First-principles data

Task: estimate the ωB97X-D3(BJ) result for the TS of the protolysis W(CH₃)₅Cl(g) + HCl(g) → W(CH₃)₄Cl₂(g) + CH₄(g) (singlet path).
Answer: abs(ν_imag) 419 1/cm and Hirshfeld group charge Q of the atoms originating from the first reactant -0.04 e

Q: What does ωB97X-V give for the transition state of the gas-phase silylation ReCl5 + Si2H6 → Re(SiH3)Cl4 + SiH3Cl (triplet path)?
A: The abs(ν_imag) is 286 1/cm, the Re–H bond length (additional bond between the reactants) is 1.78 Å, the Mayer bond order of the additional Re–H bond between the two reactants is 0.45, the Hirshfeld group charge Q of the atoms originating from the first reactant is -0.13 e and the net unpaired spin population on the atoms from the first reactant is 1.58.